DFT results

WC gives a (110) surface slab of Co1 Fe1 (about 8 Å thick) a density of electronic states g(E) within roughly 0.2 eV on either side of the Fermi level of 0.701 states/eV per atom, an electron spin polarization in an energy window around EF of -55.47 % and a max. atomic spin moment ms of 2.884 Bohr magnetons.
BLYP gives the (110) face of chromium tetraboride (Immm, orthorhombic) (4.8 Å film) (remark: doubtful) a density of electronic states g(E) within roughly 0.2 eV on either side of the Fermi level of 0.499 states/eV per atom.
DFT (PBE) gives Au1 V1 Zn2 (P4/mmm, tetragonal) a density of electronic states g(E) within roughly 0.2 eV on either side of the Fermi level of 0.590 states/eV per atom and an avg. Fermi velocity vF of 4.060 10⁵ m/s.
DFT (PBE) gives a (100) film of IrO2 (about 11 Å thick, with Se for the outermost O) a density of electronic states g(E) within roughly 0.2 eV on either side of the Fermi level of 0.704 states/eV per atom.
DFT (PBEsol) gives the (11-20) face of Ir1 Ru1 (P-6m2, hexagonal) (8.2 Å film) a density of electronic states g(E) within roughly 0.2 eV on either side of the Fermi level of 1.563 states/eV per atom.
DFT (PBEsol) predicts that the (10-10) face of C1 Ge3 (P63mc, hexagonal) (15.6 Å film) has a density of electronic states g(E) within roughly 0.2 eV on either side of the Fermi level of 0.186 states/eV per atom.
DFT (PBE) predicts that the (100) face of Lu1 Sb1 Zr1 (I4/mmm, tetragonal) (4.3 Å film) has a density of electronic states g(E) within roughly 0.2 eV on either side of the Fermi level of 1.532 states/eV per atom.
LDA (VWN) predicts that a two-dimensional crystal of Hf1 S1 Te1 (P3m1, trigonal) (1 layer) has a density of electronic states g(E) within roughly 0.2 eV on either side of the Fermi level of 0.246 states/eV per atom.
DFT (PBEsol) gives the (001) surface of rutile VO2 (P42/mnm) (6.8 Å film) a density of electronic states g(E) within roughly 0.2 eV on either side of the Fermi level of 0.654 states/eV per atom.
DFT (PBE) predicts that the (111) surface of L12 ZrIr3 (Pm-3m) (11.5 Å film) has a density of electronic states g(E) within roughly 0.2 eV on either side of the Fermi level of 1.021 states/eV per atom.
r2SCAN meta-GGA predicts that the (110) surface of BaSrCa8 (P4/m) (6.2 Å film) (remark: doubtful) has a density of electronic states g(E) within roughly 0.2 eV on either side of the Fermi level of 1.291 states/eV per atom.
DFT (PBE) gives the (100) face of Ni1 Ru1 (C2/m, monoclinic) (16.7 Å film) a density of electronic states g(E) within roughly 0.2 eV on either side of the Fermi level of 1.249 states/eV per atom.
r2SCAN meta-GGA gives the (010) face of C2 Ge1 Si2 Sn1 (Cm, monoclinic) (5.2 Å film) a density of electronic states g(E) within roughly 0.2 eV on either side of the Fermi level of 0.347 states/eV per atom.
revPBE gives a (11-20) film of NiAs (about 7 Å thick, with Mn for the outermost Ni) a density of electronic states g(E) within roughly 0.2 eV on either side of the Fermi level of 0.727 states/eV per atom, an electron spin polarization in an energy window around EF of -16.38 % and a max. atomic spin moment ms of 2.572 Bohr magnetons.
DFT (PBE) gives C2 Nb1 Ta1 (P-6m2, hexagonal) a density of electronic states g(E) within roughly 0.2 eV on either side of the Fermi level of 0.413 states/eV per atom and an avg. Fermi velocity vF of 6.404 10⁵ m/s.
rVV10 gives a sheet of vulcanite CuTe (Pmmn) (1 layer) a density of electronic states g(E) within roughly 0.2 eV on either side of the Fermi level of 0.372 states/eV per atom.
DFT (PBE) gives Pd1 S6 Ta2 (C2/m, monoclinic) a density of electronic states g(E) within roughly 0.2 eV on either side of the Fermi level of 0.134 states/eV per atom.
PBE+D3(BJ) gives a two-dimensional crystal of S1 Se1 Ti1 (P3m1, trigonal) (4 layers) a density of electronic states g(E) within roughly 0.2 eV on either side of the Fermi level of 0.245 states/eV per atom.
rSCAN predicts that body-centered cubic molybdenum has a density of electronic states g(E) within roughly 0.2 eV on either side of the Fermi level of 0.590 states/eV per atom and an avg. Fermi velocity vF of 8.140 10⁵ m/s.
DFT-LDA gives the (10-10) surface of RhCo (R-3m) (6.0 Å film) a density of electronic states g(E) within roughly 0.2 eV on either side of the Fermi level of 1.796 states/eV per atom, an electron spin polarization in an energy window around EF of -17.39 % and a max. atomic spin moment ms of 1.784 Bohr magnetons.
PW91 predicts that the (110) face of Au4 Cr1 (I4/m, tetragonal) (13.8 Å film) has a density of electronic states g(E) within roughly 0.2 eV on either side of the Fermi level of 0.485 states/eV per atom, an electron spin polarization in an energy window around EF of 32.85 % and a max. atomic spin moment ms of 3.646 Bohr magnetons.
DFT-LDA gives Ni3 Ta1 (Pmmn, orthorhombic) a density of electronic states g(E) within roughly 0.2 eV on either side of the Fermi level of 0.631 states/eV per atom.
DFT-LDA gives a two-dimensional crystal of 1T-titanium diselenide (2 layers) a density of electronic states g(E) within roughly 0.2 eV on either side of the Fermi level of 0.316 states/eV per atom.
PBE+D3 gives alpha-SnO (P4/nmm) a density of electronic states g(E) within roughly 0.2 eV on either side of the Fermi level of 0.036 states/eV per atom.
DFT (PBEsol) predicts that the (010) face of Hf1 Si4 Ti1 (Amm2, orthorhombic) (5.4 Å film) has a density of electronic states g(E) within roughly 0.2 eV on either side of the Fermi level of 0.825 states/eV per atom.
r2SCAN+rVV10 gives the (11-20) surface of PtNiAl3 (P3m1) (4.1 Å film) (remark: doubtful) a density of electronic states g(E) within roughly 0.2 eV on either side of the Fermi level of 0.496 states/eV per atom.
DFT (PBE) predicts that a (010) film of FeSb2 (about 10 Å thick, with Sn for the outermost Sb) has a density of electronic states g(E) within roughly 0.2 eV on either side of the Fermi level of 0.918 states/eV per atom, an electron spin polarization in an energy window around EF of -32.00 % and a max. atomic spin moment ms of 1.929 Bohr magnetons.
DFT (PBEsol) gives the (010) face of CrB-type YGe (Cmcm, orthorhombic) (21.5 Å film) a density of electronic states g(E) within roughly 0.2 eV on either side of the Fermi level of 0.516 states/eV per atom.
DFT (PBE) gives the (110) face of Ge1 Si1 Ti1 (F222, orthorhombic) (8.4 Å film) a density of electronic states g(E) within roughly 0.2 eV on either side of the Fermi level of 0.564 states/eV per atom.
DFT (PBEsol) predicts that a (10-10) film of MgO (about 14 Å thick, with Cu for the outermost Mg) has a density of electronic states g(E) within roughly 0.2 eV on either side of the Fermi level of 0.160 states/eV per atom, an electron spin polarization in an energy window around EF of -67.00 % and a max. atomic spin moment ms of 0.554 Bohr magnetons.
rVV10 predicts that NiAs-type vanadium phosphide has a density of electronic states g(E) within roughly 0.2 eV on either side of the Fermi level of 0.618 states/eV per atom and an avg. Fermi velocity vF of 2.440 10⁵ m/s.
PBE+D3(BJ) gives a two-dimensional crystal of 3R-niobium disulfide (1 layer) a density of electronic states g(E) within roughly 0.2 eV on either side of the Fermi level of 0.860 states/eV per atom.